DFT results

MgCu3 in Pm-3m, start: PBEsol by G0W0@PBEsol => lifetime of electrons at 2 eV by G0W0 from PBEsol 10.9 fs, inelastic mean free path of electrons at 2 eV by G0W0 from PBEsol 12.1 nm, lifetime of holes at 2 eV by G0W0 from PBEsol 22.0 fs, inelastic mean free path of holes at 2 eV by G0W0 from PBEsol 3.6 nm, inelastic mean free path of electrons at 5 eV by G0W0 from PBEsol 2.7 nm
ScTa4C4 in I4/m by r2SCAN => logarithmic mean energy of the phonons that couple in r2SCAN 29.0 meV, product of λ and the phonons' mean square energy in r2SCAN 434 meV²
YTa2O5N in Pc, gap: HSE06, wavelength: 589, thickness: 500 by r2SCAN with independent particles and HSE06's gap, at long wavelengths => long-wave refractive index by independent particles 2.25, long-wave birefringence by independent particles 0.011
RaSnF6 in R-3, (41-50) surface by r2SCAN => surface energy 0.3 J/m2